Computed values

Task: estimate the PBEsol result for randomly placed Co vacancies in CoSi [P213] (12.0 per 100 lattice sites, or 24% of the Co sites).
Answer: typical spacing from one cobalt atom to the closest other cobalt atom 2.65 Å, typical separation of Co from its nearest Si neighbour 2.26 Å and typical spacing from one silicon atom to the closest other silicon atom 2.57 Å